compound  space group  system  method  calculated min. direct gap [eV]
Y2CdZrO6  P2_1/c  -  HSE06@PBE  3.434
W3MoS6Se2  Imm2  -  rev-vdW-DF2  1.119
Ti4PdPt3Sn4  P-43m  strained +4.5% in shear between [110] and [001]  SCAN  0.786
KLaHf2O6  P4/mmm  -  PBE0  5.992
InAlAs2  R3m  at 8 GPa  GGA-PBEsol  1.072
LiScO2  Pnma  -  r2SCAN0  7.149
AlB7N8  Fmm2  -  HSE  5.077
TiSiO4  F-43m  -  B3LYP  6.135